Simulation summary

Crystal  Functional  Al-C internuclear distance to the outgoing ligand in the undissociated reactant [Å]  Total Wiberg-Mayer bond index to the leaving ligand  Compliance-based force constant of the bond that breaks [N/m]  Atoms-in-molecules (AIM) charge on the leaving ligand in the reactant [e]  Electronic dissociation energy to unrelaxed fragments [kJ/mol]
gas-phase reaction Al(iBu)3 → Al(iBu)2 + iBu  PBE0-D3(BJ)  1.970  0.81  215  -0.76  366
gas-phase reaction AlEt2 → AlEt + Et  PBE0-D3(BJ)  1.980  0.86  195  -0.74  222